First-principles data

According to DFT-PBEsol, the band of the symmetric C-H stretch of CH3 bonded to Ga (2 modes per cell) at the reacting site after the step Hf-O-H* + GaMe3 → Hf-O-GaMe2* + CH4 (earlier: HfCl4 binds at O-H and loses Cl as HCl, then H2O replaces the grafted group's Cl with OH, releasing HCl (three times)) on hydroxylated (101) face of α-cristobalite SiO2 with 4.9 OH nm⁻² present as single silanols (1.6 nm² per periodic cell) (remark: not checked against measurements; the product may have lower forms; rough, from few k-points) has a total in-plane IR intensity per cell (both components added) of 8.9 km/mol.